First-principles data

compound, symmetry, case, measured, functional, remark, result
Sr3GeO5, "P-43m, #215", "neutral O self-interstitial, 36-atom cell", -, HSE, -, theoretical max. energy gap near EF 4.010 eV; theoretical energy gap between occupied and unoccupied states 4.010 eV
Cs3RbBr4, Cmmm, "Te substituting for Br (next to 5 Cs and 1 Rb), 1 in 16", -, HSE, -, theoretical max. energy gap near EF 2.558 eV; theoretical energy gap between occupied and unoccupied states 1.301 eV; total spin magnetic moment of the cell 1 μ_B
Mg3CdZn3O7, "Cm, #8", "neutral Mg vacancy (site 1 of 3), 28-atom cell", -, HSEsol, doubtful, theoretical max. energy gap near EF 0.884 eV
ordered SrS0.2Se0.8, "I4/mmm, #139", "neutral Se vacancy (site 1 of 2), 30-atom cell", -, GW (G0W0@r²SCAN), -, theoretical max. energy gap near EF 1.639 eV; theoretical energy gap between occupied and unoccupied states 1.325 eV
ZnTe, -, "vanadium incorporated on the Zn sublattice, 12.5% V", undoped ZnTe (F-43m): band gap = 2.26 eV (bulk), r²SCAN, -, theoretical max. energy gap near EF 0.636 eV; theoretical energy gap between occupied and unoccupied states 0.000 eV
AgCrO3F, "C2/m, #12", "N incorporated on the O sublattice (1-fold site), 8.33% N", -, DD-RSH-CAM, doubtful, theoretical max. energy gap near EF 2.832 eV; theoretical energy gap between occupied and unoccupied states 2.832 eV; total spin magnetic moment of the cell 1 μ_B; maximum local spin moment 1.650 μ_B
tetragonal BaTiO3, -, "W incorporated on the Ti sublattice, 1 in 8", undoped BaTiO3 (P4mm): band gap = 3.1 eV (single crystal), revM06, -, theoretical max. energy gap near EF 3.756 eV; theoretical energy gap between occupied and unoccupied states 0.000 eV
PbSnS2, R3m, -, PbSnS2 (Pnma): optical gap = 1.05 eV, HSE, -, theoretical max. energy gap near EF 0.780 eV; theoretical energy gap between occupied and unoccupied states 0.780 eV